BiSc3O6 in R3 by PBEsol → electron effective mass 1.33 mₑ